DFT results

Crystal  Space group  Theory  Remark  Mixing enthalpy with respect to Imm2 TaNbAsP and Imm2 TaNbAsSb [meV per atom]
Nb3Ta3As3SbP2  #5  r2SCAN+SOC  doubtful: it includes the strain energy of another functional's geometry  44.26